We ran r2SCAN with HSE06 band edges on YIn3 on O-terminated diamond(001) (remark: this method failed its lab check) and found that its electron barrier is 3.76 eV and its hole barrier is 1.54 eV.